DFT results

We ran r2SCAN (VASP) on Li interstitial at the I3 (T2) stacking fault on (0001) in hexagonal Si (space group P6_3/mmc) (charge +1) and found that its Bader charge of Li at the lowest-energy site in or adjacent to the fault is 0.9 e, its minimum Li–Si separation for the most stable site at or adjacent to the fault is 2.561 angstrom, its net atomic charge of Li from Bader analysis, far from the fault is 0.9 e and its distance from Li to its nearest Si neighbor in the bulk-like region far from the fault is 2.555 angstrom.
We ran r2SCAN on an Li atom inserted into amorphous Ni55W45 (relaxed from the largest voids, mean over sites) (remark: a learned potential made the glass) and found that its Bader charge of Li at the saddle point of the lowest-barrier hop is 0.80 e, its Li Bader volume in the transition state for the lowest-barrier migration hop is 2.5 Å³, its Li magnetic moment at the saddle point of the easiest hop is 0 Bohr magnetons and its closest-atom distance from Li at the transition state of the lowest-barrier diffusion hop is 2.11 angstrom.
When an Li atom inserted into amorphous Ni50Zr50 (relaxed from the largest voids, mean over sites) is calculated with r2SCAN (remark: a learned potential made the glass), the Bader partial charge of lithium at rest, not at the saddle point is 0.82 e, the atomic volume of Li at its relaxed site from Bader analysis is 3.1 Å³, the Li magnetic moment at the energy minimum is 0 Bohr magnetons and the first-neighbour distance of the Li atom at its local energy minimum is 2.39 angstrom.